Rh2NiAl4 (R-3m), (11-20) surface, 10.3 Å film
functional: HSE06
DOS near E_F (about ±0.2 eV): 0.327 states/eV per atom

Ca2Cu2Ga (Immm), (100) surface, 6.3 Å film
functional: LDA
remark: doubtful
DOS near E_F (about ±0.2 eV): 0.606 states/eV per atom

CNb2Sb (R-3m), (11-20) surface, 11.4 Å film
functional: HSE12s
DOS near E_F (about ±0.2 eV): 0.524 states/eV per atom

AuCu2 (I41/amd), (001) surface, 5.7 Å film
functional: optB86b-vdW
DOS near E_F (about ±0.2 eV): 0.329 states/eV per atom

Al3Cu4Ir3 (P2/m), (100) surface, 5.6 Å film
functional: HSE06
DOS near E_F (about ±0.2 eV): 0.317 states/eV per atom

AuFeZn (P4/nmm), (110) surface, 8.3 Å film
functional: WC
DOS near E_F (about ±0.2 eV): 0.675 states/eV per atom
spin polarization near E_F: -43.62 %
largest local magnetic moment (spin contribution): 2.503 μB

MoNi2Pt (I-4m2)
functional: HSE06
DOS near E_F (about ±0.2 eV): 0.559 states/eV per atom
Fermi velocity averaged over the Fermi surface: 4.134 10⁵ m/s

C3Ti2W2 (C2/m)
functional: LDA
DOS near E_F (about ±0.2 eV): 0.351 states/eV per atom

Au2In3 (P63/mmc), (0001) surface, 19.9 Å film
functional: vdW-DF
remark: doubtful
DOS near E_F (about ±0.2 eV): 0.466 states/eV per atom

Ag2Mg3Rh (P4/mmm), (101) surface, 9.1 Å film
functional: HSE06
DOS near E_F (about ±0.2 eV): 0.340 states/eV per atom

MnRhAs (P63mc), (11-20) surface, 6.0 Å film
functional: r2SCAN
DOS near E_F (about ±0.2 eV): 0.546 states/eV per atom
spin polarization near E_F: 2.41 %
largest local magnetic moment (spin contribution): 4.000 μB

GaNbPd (I4mm)
functional: optB86b-vdW
DOS near E_F (about ±0.2 eV): 0.399 states/eV per atom
Fermi velocity averaged over the Fermi surface: 4.956 10⁵ m/s